Computed values

Calculations on FrCsKLaI6 (F-43m) with r²SCAN (remark: doubtful: the cell and its end members may not have kept one structure) yield a ΔH_mix relative to Fr2KLaI6 (Fm-3m) and Cs2KLaI6 (Fm-3m) of 0.006 meV atom⁻¹.